DFT results

| crystal | system | theory | remark | result |
|---|---|---|---|---|
| hydroxylated α-Al2O3(0001), with 15.3 bridging OH per nm² | reaction O-H* + Sb(OEt)3 → O-Sb(OEt)2* + EtOH (first ligand exchange), 1.37 nm² cell | transition-state theory on ωB97M-V//r2SCAN+rVV10 | r2SCAN+rVV10 missed its lab check on barriers | log10 of the rate constant in s⁻¹ from the adsorbed state at 100 °C 2.8; log10 of the rate constant in s⁻¹ from the adsorbed state at 200 °C 4.9; log10 of the rate constant in s⁻¹ from the adsorbed state at 300 °C 6.2; log10 of the rate constant in s⁻¹ from the adsorbed state at 400 °C 7.1 |
| gallium mononitride | V$_{N}$–Zn$_{Ga}$ center, charge +1, spin 1/2, about Cs symmetry, nucleus: Ga with 4 N at 1.93 to 1.98 Å, 3.07 Å from the atom with the most spin, mean of 2 alike | PBEsol on HSE06 geometries | this charge is never the stable one | ⁶⁹Ga quadrupole coupling constant 9.94 MHz; net unpaired spin inside the atomic Voronoi polyhedron 0.004 electrons |
| short-circuit capacitor model of (001) Hf$_{0.5}$Zr$_{0.5}$O$_2$ in the monoclinic P21/c structure, contacted on both sides by IrO$_2$(100) with O termination | 8 cation planes thick, ordered alloy, clamped to the polar phase's lattice, twofold axis a along the polar phase's long axis, rutile IrO2 strained to fit the film, abrupt single-domain model, at the wider of its two interfaces | r2SCAN+rVV10 | not checked against measurements; the film reconstructed here | Zr(film)–O(electrode) contacts per unit interface area 5.0 per nm²; length of the shortest contact between zirconium in the film and oxygen in the electrode 2.12 Å; avg. contact length, film Zr to electrode O 2.41 Å; Hf(film)–Ir(electrode) contacts per unit interface area 7.6 per nm²; length of the shortest contact between hafnium in the film and iridium in the electrode 2.76 Å; avg. contact length, film Hf to electrode Ir 3.34 Å |
| scandium-doped HfO$_2$, antipolar orthorhombic phase (Pbca), 6.25% of cation sites doped, 1.56% of oxygen sites vacant as compensation | epitaxially strained to the (111) plane of the polar phase at +3% biaxial strain, in its own lowest-energy orientation, single Hf$_{30}$Sc$_2$O$_{63}$ SQS | DFT-r2SCAN | not checked against measurements | energy relative to the polar orthorhombic Pca2_1 film 13.8 meV per formula unit |